Computed values

Task: estimate the HSE06, as a correction to r²SCAN result for the (0 0 1) face of silicon telluride (No. 5).
Answer: HSE06 ionization potential 5.55 eV and HSE06 electron affinity 3.66 eV